Computed values

Within rev-vdW-DF2, CCHC* on CO-precovered Ru(0001), 3.9 CO nm⁻² (1.02 nm² cell) is found to have a net charge of the adsorbed species by Bader analysis of -0.88 e, a change in surface work function after adsorption of -0.04 eV and a highest harmonic wavenumber of the adsorbate of 3038 cm^-1.